First-principles data

compound & system & functional & remark & surface stress along the cell's 7.14 Å edge (positive if tensile) [N/m] & surface stress perpendicular to the cell's 7.14 Å edge (positive if tensile) [N/m] & magnitude of the shear surface stress along the cell's 7.14 Å edge [N/m] \\
\hline
substrate-free Hf$_{0.5}$Zr$_{0.5}$O$_{2}$ film with a thickness of 4 cation layers, cut parallel to the (111) plane of the polar Pca21 crystal & polar axis c, Hf and Zr in alternate planes, with 4 H2O taken up on each face and 1 × (H⁺ taken off on the positive face and H⁺ added on the negative face) per 45 Å² cell & r2SCAN+rVV10 & not checked against measurements & 1.19 & 0.33 & 0.07 \\